First-principles data

Calculations on Ag3Cu3Ta2Te8 (space group R3m) (temperature: 600, bands: hse06, doping: 19) with r2SCAN's bands fitted to HSE06's (with spin-orbit coupling) yield a band gap of the bands used, in HSE06 with spin-orbit coupling, negative for an overlap of 1.69 eV. With Boltzmann equation in PET-MAD, on a structure that the potential relaxed and DFT didn't, we obtain for AuGaTe2 (space group Ibam) (temperature: 300) a share of the lattice thermal conductivity that is tunnelling between modes at 300 K by the Boltzmann equation in a learned potential of 4.30 %, a share of the heat-carrying phonons' scattering that is by four-phonon collisions at 300 K by the Boltzmann equation in a learned potential of 16.7 %, a free path beyond which half of the heat is carried at 300 K by the Boltzmann equation in a learned potential of 13.4 nm, a lattice thermal conductivity along a at 300 K by the Boltzmann equation in a learned potential of 2.17 W/(m K), a lattice thermal conductivity along b at 300 K by the Boltzmann equation in a learned potential of 0.34 W/(m K) and a lattice thermal conductivity along c at 300 K by the Boltzmann equation in a learned potential of 1.94 W/(m K). With a learned potential, on a structure that the potential relaxed and DFT didn't, we obtain for AgAsSe (space group Pna2_1) a volume by a learned potential, on a structure that it relaxed and DFT didn't of 25.91 Å³ per atom, a formation energy by a learned potential, on a structure that it relaxed and DFT didn't of 0.042 eV per atom and an energy above rivals by a learned potential, on a structure that it relaxed and DFT didn't of 151 meV per atom. Calculations on the (100) face of ordered Sn0.5Ge0.125Si0.375 (space group P-43m) with DFT-r2SCAN yield an ionization energy of 4.91 eV. Calculations on Ba3MgCd5As6 (space group I-4m2) with HSE06+D3 yield a formation energy of -0.80 eV per atom. With Boltzmann equation in r2SCAN+U, we obtain for ZnNi(BO3)2 (space group R-3) (temperature: 300) a mean lattice thermal conductivity in r2SCAN+U at 300 K of 14.4 W/(m K), a lattice thermal conductivity in its worst direction at 300 K by the Boltzmann equation in r2SCAN+U of 10.64 W/(m K), a ratio of the best direction's lattice thermal conductivity to the worst's at 300 K by the Boltzmann equation in r2SCAN+U of 1.53, a mean width of the phonons, as a share of their frequency, at 300 K by the Boltzmann equation in r2SCAN+U of 0.97 % and a share of the lattice thermal conductivity that is tunnelling between modes at 300 K by the Boltzmann equation in r2SCAN+U of 2.01 %. Calculations on MoSeS (space group P6_3mc) (carriers: holes) with PBEsol, with HSE06's band energies yield a hole mobility from full matrix elements, along the best axis of 510 cm²/(V s), a hole mobility in the basal plane of 510 cm²/(V s), a hole mobility along c, where the crystal is tetragonal, trigonal or hexagonal of 200 cm²/(V s), a weighted hole mobility, the mobility times the density-of-states mass to the power 3/2 of 240 cm²/(V s), a momentum relaxation time of holes of 160 fs and a size of the Seebeck coefficient with 10¹⁸ holes per cm³, by that model of 400 μV/K. With DFT-r2SCAN, we obtain for CoBeB3 (space group Pmn2_1) (spin-orbit: if heavy) a logarithmic mean energy of the phonons that couple in r2SCAN, with any correction for spin-orbit coupling of 33.6 meV, a London penetration depth without defects in r2SCAN, with any correction for spin-orbit coupling of 91 nm, a coherence length without defects in r2SCAN, with any correction for spin-orbit coupling of 5 nm, a spread of the superconducting gap over the Fermi surface in r2SCAN, with any correction for spin-orbit coupling of 33 % and a product of λ and the phonons' mean square energy in r2SCAN, with any correction for spin-orbit coupling of 2127 meV². Calculations on BeSiO3 (space group Aem2) with DFT-r2SCAN yield a volume of 10.5 Å³ per atom. Calculations on Ni4VO5 (space group I4/m) (temperature: 300) with r2SCAN+U (remark: without scattering by spins) yield a lattice thermal conductivity in its best direction at 300 K by the Boltzmann equation in r2SCAN+U of 21.45 W/(m K), a mean lattice thermal conductivity with one isotope of each element at 300 K by the Boltzmann equation in r2SCAN+U of 21.75 W/(m K), a lattice thermal conductivity along a at 300 K by the Boltzmann equation in r2SCAN+U of 21.22 W/(m K), a lattice thermal conductivity along b at 300 K by the Boltzmann equation in r2SCAN+U of 21.22 W/(m K) and a lattice thermal conductivity along c at 300 K by the Boltzmann equation in r2SCAN+U of 21.45 W/(m K). Calculations on NiHf2S4 (space group C2/m) with Boltzmann transport in two models of scattering (r2SCAN's bands fitted to HSE06's, with spin-orbit coupling) yield a two-signed Seebeck coefficient at 300 K of 1 μV/K. With Boltzmann equation in PET-OMat, on a structure that the potential relaxed and DFT didn't, we obtain for CsPuO4 (space group P21/c) (temperature: 300) (remark: without scattering by spins) a lattice thermal conductivity along b at 300 K by the Boltzmann equation in a learned potential of 1.39 W/(m K) and a lattice thermal conductivity along c at 300 K by the Boltzmann equation in a learned potential of 1.50 W/(m K).